Simulation summary

According to PBE, HfTi3Si4 (space group Pm) has a minimum distance from Ti to its nearest neighbors of 2.569 Å and a distance from Ti to its farthest first-shell neighbor of 2.844 Å. At the PBEsol level, TiPt$_3$Si$_3$Ge (space group #6) shows a minimum distance from Ti to its nearest neighbors of 2.517 Å and a distance from Ti to its farthest first-shell neighbor of 2.960 Å. At the r2SCAN level, Zr$_2$TiGeO$_8$ (space group #8) shows a minimum distance from Ti to its nearest neighbors of 1.815 Å and a distance from Ti to its farthest first-shell neighbor of 2.366 Å. At the PBEsol level, Ti$_5$CN$_4$ (space group #12) shows a minimum distance from Ti to its nearest neighbors of 2.088 Å and a distance from Ti to its farthest first-shell neighbor of 2.133 Å.